Task: estimate the PBEsol result for HfCoNiGa (space group No. 44).
Answer: mean atomic volume 13.3 Å^3/atom

Task: estimate the r2SCAN+D3(BJ) result for HfSnO4 (space group No. 119).
Answer: mean atomic volume 13.8 Å^3/atom

Task: estimate the MACE-MPA-0 (machine-learned potential) result for InGa2Al3Sb6 (space group No. 156) (at p = 1 GPa).
Answer: mean atomic volume 30.2 Å^3/atom

Task: estimate the r2SCAN result for perovskite YRuO3 (biaxially strained by +2.4% in the (010) plane).
Answer: mean atomic volume 11.7 Å^3/atom

Task: estimate the PBEsol result for Ir3PtGa4 (space group No. 123).
Answer: mean atomic volume 14.0 Å^3/atom

Q: What does LDA give for Cd2Mg2SeTe3 (space group No. 156)?
A: The mean atomic volume is 31.6 Å^3/atom.

Q: What does LAK give for TaNbMo3 (space group I4mm)?
A: The mean atomic volume is 17.3 Å^3/atom.

Task: estimate the optB88-vdW result for Al3Rh2 (space group No. 164).
Answer: mean atomic volume 15.5 Å^3/atom